DFT results

HSE12 predicts that the (11-20) surface of FeCo5Pd2 (P3m1) (5.1 Å film) (remark: doubtful: it includes the strain energy of another functional's geometry) has a surface energy of 1.6 J/m². r²SCAN gives the (010) face of monoclinic SrLaGa2 (P2_1/m) (10.8 Å thick film) a surface energy of 0.9 J/m². GGA-PBEsol gives the (110) surface of ZrAuGa (F-43m) (13.2 Å film) a surface energy of 1.9 J/m². SevenNet-l3i5 (machine-learned potential) gives the (11-20) surface of Co2Cu3Al2 (R3m) (6.5 Å film) a surface energy of 1.5 J/m². GGA-PBEsol gives the (100) face of orthorhombic AgCu6 (Immm) (6.6 Å thick film) a surface energy of 1.7 J/m². r²SCAN predicts that the (100) face of tetragonal Sc4SiTe3 (I4/mmm) (14.2 Å thick film) has a surface energy of 0.5 J/m². r²SCAN gives the (110) face of tetragonal Zr4NbZn5 (P4/mmm) (7.1 Å thick film) a surface energy of 1.8 J/m². optPBE-vdW predicts that the (11-20) surface of In2GeSTe2 (P3m1) (8.3 Å film) (remark: doubtful: it includes the strain energy of another functional's geometry) has a surface energy of 0.2 J/m². MEAM (force field) gives the (100) face of orthorhombic Nb5Fe (Cmmm) (6.8 Å thick film) a surface energy of 2.3 J/m². PET-OMAD-S (machine-learned potential) predicts that the (100) face of orthorhombic Pd5Zn2Si (Pbam) (13.4 Å thick film) has a surface energy of 1.6 J/m². GGA-PBEsol gives the (11-20) face of rhombohedral BeZn4S5 (R3m) (3.7 Å thick film) a surface energy of 0.4 J/m². SCAN+rVV10 predicts that the (110) face of tetragonal CdSn4Se5 (I4/mmm) (11.8 Å thick film) (remark: doubtful: it includes the strain energy of another functional's geometry) has a surface energy of 0.2 J/m². GGA-PBEsol gives the (11-20) surface of Ba2AgAuAs2 (P-6m2) (6.8 Å film) a surface energy of 0.8 J/m². GGA-PBEsol gives the (100) face of tetragonal YFePdSi2 (I-4m2) (11.8 Å thick film) a surface energy of 2.1 J/m². HISS predicts that the (001) face of monoclinic RbSnCl3 (P2_1/m) (7.8 Å thick film) (remark: doubtful: it includes the strain energy of another functional's geometry) has a surface energy of 0.0 J/m². GGA-PBEsol gives the (001) surface of V11Mo (Immm) (12.6 Å film) a surface energy of 2.8 J/m². GGA-PBEsol gives the (100) surface of HfTaN (P4/nmm) (6.5 Å film) a surface energy of 2.8 J/m². r²SCAN predicts that the (010) face of monoclinic Zr4BTe4 (C2/m) (3.7 Å thick film) (remark: doubtful: it includes the strain energy of another functional's geometry) has a surface energy of 0.9 J/m². PET-OMat-S (machine-learned potential) gives the (010) face of monoclinic Ba2PtAs2 (C2/m) (4.3 Å thick film) a surface energy of 0.5 J/m². PET-MAD-S 1.6 (machine-learned potential) predicts that the (110) face of tetragonal Cu5Al4 (I4/mmm) (5.6 Å thick film) has a surface energy of 1.4 J/m². r²SCAN gives the (100) face of tetragonal Ir8Pt (I4/mmm) (4.1 Å thick film) a surface energy of 3.1 J/m². PET-OMat-S (machine-learned potential) predicts that the (110) face of tetragonal Nb5CrMn4 (P4/mmm) (8.6 Å thick film) has a surface energy of 2.4 J/m². r²SCAN predicts that the (010) surface of HPbOI (Pnma) (10.4 Å film) has a surface energy of 0.3 J/m². PET-OMat-S (machine-learned potential) gives the (110) face of tetragonal BaAu2 (I4_1/amd) (9.4 Å thick film) a surface energy of 0.4 J/m².